First-principles data

formula; symmetry; case; functional; result
Y2S3; Fddd; -; DFT-PBEsol; static k value 16
HfTiS4; P-3m1; +1.2% biaxial strain in the (0001) plane; rev-vdW-DF2; cell volume per atom 21 Å³/atom